{"compound": "IrInNa₂S₄", "space_group": "No. 166", "system": "carriers: holes, per-atom: 0.1", "method": "r2SCAN", "r2SCAN superconducting transition temperature at a doping of 0.1 holes per atom [K]": 20.3, "T_c (anisotropic, r2SCAN, 0.1 holes/atom) [K]": 28.8, "λ (r2SCAN, 0.1 holes/atom)": 1.22, "ω_log (r2SCAN, 0.1 holes/atom) [meV]": 18.0}
{"compound": "zinc-blende BP", "space_group": "No. 216", "system": "carriers: holes, per-atom: 0.1", "method": "r2SCAN", "r2SCAN superconducting transition temperature at a doping of 0.1 holes per atom [K]": 2.9, "T_c (anisotropic, r2SCAN, 0.1 holes/atom) [K]": 3.0, "λ (r2SCAN, 0.1 holes/atom)": 0.41, "ω_log (r2SCAN, 0.1 holes/atom) [meV]": 60.9}
{"compound": "TaCu₂LiTe₄", "space_group": "No. 111", "system": "carriers: holes, per-atom: 0.1", "method": "r2SCAN", "r2SCAN superconducting transition temperature at a doping of 0.1 holes per atom [K]": 2.0, "T_c (anisotropic, r2SCAN, 0.1 holes/atom) [K]": 1.9, "λ (r2SCAN, 0.1 holes/atom)": 0.67, "ω_log (r2SCAN, 0.1 holes/atom) [meV]": 6.4}
{"compound": "AlBPN", "space_group": "R3m", "system": "carriers: holes, per-atom: 0.1", "method": "r2SCAN", "r2SCAN superconducting transition temperature at a doping of 0.1 holes per atom [K]": 3.6, "T_c (anisotropic, r2SCAN, 0.1 holes/atom) [K]": 3.5, "λ (r2SCAN, 0.1 holes/atom)": 0.45, "ω_log (r2SCAN, 0.1 holes/atom) [meV]": 45.7}
{"compound": "skutterudite IrP₃", "system": "carriers: holes, per-atom: 0.1", "method": "r2SCAN", "r2SCAN superconducting transition temperature at a doping of 0.1 holes per atom [K]": 0.0, "T_c (anisotropic, r2SCAN, 0.1 holes/atom) [K]": 0.1, "λ (r2SCAN, 0.1 holes/atom)": 0.29, "ω_log (r2SCAN, 0.1 holes/atom) [meV]": 27.4}
{"compound": "AlTe", "space_group": "No. 160", "system": "carriers: holes, per-atom: 0.1", "method": "r2SCAN", "r2SCAN superconducting transition temperature at a doping of 0.1 holes per atom [K]": 0.4, "T_c (anisotropic, r2SCAN, 0.1 holes/atom) [K]": 0.5, "λ (r2SCAN, 0.1 holes/atom)": 0.40, "ω_log (r2SCAN, 0.1 holes/atom) [meV]": 9.3}
{"compound": "ZnCd₂BeAs₈", "space_group": "No. 21", "system": "carriers: holes, per-atom: 0.1", "method": "r2SCAN", "r2SCAN superconducting transition temperature at a doping of 0.1 holes per atom [K]": 14.3, "T_c (anisotropic, r2SCAN, 0.1 holes/atom) [K]": 14.2, "λ (r2SCAN, 0.1 holes/atom)": 1.52, "ω_log (r2SCAN, 0.1 holes/atom) [meV]": 9.5}
{"compound": "PtGeTe", "space_group": "P213", "system": "carriers: holes, per-atom: 0.1", "method": "r2SCAN", "r2SCAN superconducting transition temperature at a doping of 0.1 holes per atom [K]": 0.3, "T_c (anisotropic, r2SCAN, 0.1 holes/atom) [K]": 0.3, "λ (r2SCAN, 0.1 holes/atom)": 0.36, "ω_log (r2SCAN, 0.1 holes/atom) [meV]": 14.7}
{"compound": "HfZnCdS₄", "space_group": "No. 74", "system": "carriers: holes, per-atom: 0.1", "method": "r2SCAN", "r2SCAN superconducting transition temperature at a doping of 0.1 holes per atom [K]": 0.5, "T_c (anisotropic, r2SCAN, 0.1 holes/atom) [K]": 0.7, "λ (r2SCAN, 0.1 holes/atom)": 0.40, "ω_log (r2SCAN, 0.1 holes/atom) [meV]": 12.1}
{"compound": "WS₂", "space_group": "No. 194", "system": "carriers: holes, per-atom: 0.1", "method": "r2SCAN", "r2SCAN superconducting transition temperature at a doping of 0.1 holes per atom [K]": 1.1, "T_c (anisotropic, r2SCAN, 0.1 holes/atom) [K]": 1.3, "λ (r2SCAN, 0.1 holes/atom)": 0.42, "ω_log (r2SCAN, 0.1 holes/atom) [meV]": 19.5, "experiment": "WS2 (2M): superconducting temperature 8.8 K"}
{"compound": "pyrite-type MgTe₂", "space_group": "No. 205", "system": "carriers: holes, per-atom: 0.1", "method": "r2SCAN", "r2SCAN superconducting transition temperature at a doping of 0.1 holes per atom [K]": 0.0, "T_c (anisotropic, r2SCAN, 0.1 holes/atom) [K]": 0.0, "λ (r2SCAN, 0.1 holes/atom)": 0.23, "ω_log (r2SCAN, 0.1 holes/atom) [meV]": 11.8}
{"compound": "SiBCP", "space_group": "No. 160", "system": "carriers: holes, per-atom: 0.1", "method": "r2SCAN", "r2SCAN superconducting transition temperature at a doping of 0.1 holes per atom [K]": 1.5, "T_c (anisotropic, r2SCAN, 0.1 holes/atom) [K]": 1.8, "λ (r2SCAN, 0.1 holes/atom)": 0.37, "ω_log (r2SCAN, 0.1 holes/atom) [meV]": 57.4}
{"compound": "Si7Se2", "space_group": "I-4m2", "system": "carriers: holes, per-atom: 0.1", "method": "r2SCAN", "r2SCAN superconducting transition temperature at a doping of 0.1 holes per atom [K]": 0.0, "T_c (anisotropic, r2SCAN, 0.1 holes/atom) [K]": 0.0, "λ (r2SCAN, 0.1 holes/atom)": 0.22, "ω_log (r2SCAN, 0.1 holes/atom) [meV]": 11.4}
{"compound": "AlSb", "space_group": "No. 136", "system": "carriers: holes, per-atom: 0.1", "method": "r2SCAN", "r2SCAN superconducting transition temperature at a doping of 0.1 holes per atom [K]": 0.7, "T_c (anisotropic, r2SCAN, 0.1 holes/atom) [K]": 0.7, "λ (r2SCAN, 0.1 holes/atom)": 0.45, "ω_log (r2SCAN, 0.1 holes/atom) [meV]": 11.4}
{"compound": "B₃AsSe₂", "space_group": "No. 164", "system": "carriers: holes, per-atom: 0.1", "method": "r2SCAN", "r2SCAN superconducting transition temperature at a doping of 0.1 holes per atom [K]": 3.6, "T_c (anisotropic, r2SCAN, 0.1 holes/atom) [K]": 5.8, "λ (r2SCAN, 0.1 holes/atom)": 0.48, "ω_log (r2SCAN, 0.1 holes/atom) [meV]": 38.6}
{"compound": "AsP₇", "space_group": "No. 1", "system": "carriers: holes, per-atom: 0.1", "method": "r2SCAN", "r2SCAN superconducting transition temperature at a doping of 0.1 holes per atom [K]": 12.6, "T_c (anisotropic, r2SCAN, 0.1 holes/atom) [K]": 13.3, "λ (r2SCAN, 0.1 holes/atom)": 1.03, "ω_log (r2SCAN, 0.1 holes/atom) [meV]": 14.9}
{"compound": "As₂TeS₂", "space_group": "No. 4", "system": "carriers: holes, per-atom: 0.1", "method": "r2SCAN", "r2SCAN superconducting transition temperature at a doping of 0.1 holes per atom [K]": 4.4, "T_c (anisotropic, r2SCAN, 0.1 holes/atom) [K]": 4.9, "λ (r2SCAN, 0.1 holes/atom)": 0.86, "ω_log (r2SCAN, 0.1 holes/atom) [meV]": 7.5}
{"compound": "CdZnP4", "space_group": "Pc", "system": "carriers: holes, per-atom: 0.1", "method": "r2SCAN", "r2SCAN superconducting transition temperature at a doping of 0.1 holes per atom [K]": 15.7, "T_c (anisotropic, r2SCAN, 0.1 holes/atom) [K]": 17.3, "λ (r2SCAN, 0.1 holes/atom)": 1.10, "ω_log (r2SCAN, 0.1 holes/atom) [meV]": 16.6}
{"compound": "SnSm₃LiS₇", "space_group": "No. 173", "system": "carriers: holes, per-atom: 0.1", "method": "r2SCAN", "r2SCAN superconducting transition temperature at a doping of 0.1 holes per atom [K]": 1.2, "T_c (anisotropic, r2SCAN, 0.1 holes/atom) [K]": 1.2, "λ (r2SCAN, 0.1 holes/atom)": 0.47, "ω_log (r2SCAN, 0.1 holes/atom) [meV]": 12.9}
{"compound": "BiMg₆SbN₂", "space_group": "No. 225", "system": "carriers: holes, per-atom: 0.1", "method": "r2SCAN", "r2SCAN superconducting transition temperature at a doping of 0.1 holes per atom [K]": 4.6, "T_c (anisotropic, r2SCAN, 0.1 holes/atom) [K]": 5.8, "λ (r2SCAN, 0.1 holes/atom)": 0.56, "ω_log (r2SCAN, 0.1 holes/atom) [meV]": 25.1}
{"compound": "Ag₂RaGeO₄", "space_group": "No. 23", "system": "carriers: holes, per-atom: 0.1", "method": "r2SCAN", "r2SCAN superconducting transition temperature at a doping of 0.1 holes per atom [K]": 0.0, "T_c (anisotropic, r2SCAN, 0.1 holes/atom) [K]": 0.0, "λ (r2SCAN, 0.1 holes/atom)": 0.29, "ω_log (r2SCAN, 0.1 holes/atom) [meV]": 13.1}
{"compound": "MgAs2Te4", "space_group": "R-3m", "system": "carriers: holes, per-atom: 0.1", "method": "r2SCAN", "r2SCAN superconducting transition temperature at a doping of 0.1 holes per atom [K]": 1.1, "T_c (anisotropic, r2SCAN, 0.1 holes/atom) [K]": 1.3, "λ (r2SCAN, 0.1 holes/atom)": 0.48, "ω_log (r2SCAN, 0.1 holes/atom) [meV]": 9.8}
{"compound": "GaS", "space_group": "Pnnm", "system": "carriers: holes, per-atom: 0.1", "method": "r2SCAN", "r2SCAN superconducting transition temperature at a doping of 0.1 holes per atom [K]": 1.0, "T_c (anisotropic, r2SCAN, 0.1 holes/atom) [K]": 1.3, "λ (r2SCAN, 0.1 holes/atom)": 0.43, "ω_log (r2SCAN, 0.1 holes/atom) [meV]": 16.1}
{"compound": "Sc₂CuAsS₂", "space_group": "No. 160", "system": "carriers: holes, per-atom: 0.1", "method": "r2SCAN", "r2SCAN superconducting transition temperature at a doping of 0.1 holes per atom [K]": 0.0, "T_c (anisotropic, r2SCAN, 0.1 holes/atom) [K]": 0.0, "λ (r2SCAN, 0.1 holes/atom)": 0.19, "ω_log (r2SCAN, 0.1 holes/atom) [meV]": 18.2}
{"compound": "Mg4GeTe5", "space_group": "R-3m", "system": "carriers: holes, per-atom: 0.1", "method": "r2SCAN", "r2SCAN superconducting transition temperature at a doping of 0.1 holes per atom [K]": 0.4, "T_c (anisotropic, r2SCAN, 0.1 holes/atom) [K]": 0.5, "λ (r2SCAN, 0.1 holes/atom)": 0.41, "ω_log (r2SCAN, 0.1 holes/atom) [meV]": 10.0}
{"compound": "BiAl₂As", "space_group": "No. 122", "system": "carriers: holes, per-atom: 0.1", "method": "r2SCAN", "r2SCAN superconducting transition temperature at a doping of 0.1 holes per atom [K]": 3.5, "T_c (anisotropic, r2SCAN, 0.1 holes/atom) [K]": 3.5, "λ (r2SCAN, 0.1 holes/atom)": 0.67, "ω_log (r2SCAN, 0.1 holes/atom) [meV]": 11.7}
{"compound": "BeLiSb", "space_group": "No. 186", "system": "carriers: holes, per-atom: 0.1", "method": "r2SCAN", "r2SCAN superconducting transition temperature at a doping of 0.1 holes per atom [K]": 0.3, "T_c (anisotropic, r2SCAN, 0.1 holes/atom) [K]": 0.2, "λ (r2SCAN, 0.1 holes/atom)": 0.33, "ω_log (r2SCAN, 0.1 holes/atom) [meV]": 26.7}